DFT results

Q: What does TASK on r2SCAN geometries give for P-4m2 Si3Ge with 3.8×10²⁰ Te atoms/cm³ occupying 3.12% of the Ge positions (ordered-alloy model without spin-orbit coupling, periodic arrangement of neutral dopant atoms, undoped bulk r2SCAN cell dimensions) (remark: not checked against measurements)?
A: The M_rms·V_cell for dopant scattering of electrons (q = 0.57 Å⁻¹, states 0.21 eV from Ec) is 90 eV Å³.

Task: estimate the TASK on r2SCAN geometries result for GaN (P63mc) with F on 1.39% of the N sites (6.1×10²⁰ cm⁻³) (periodic array of neutral dopants, at the undoped r2SCAN lattice, site symmetry m, no spin-orbit coupling) (remark: not checked against measurements; another form is close in energy, and other methods may prefer it).
Answer: M_rms·V_cell for dopant scattering of electrons (q = 0.40 Å⁻¹, states 0.65 eV from Ec) 180 eV Å³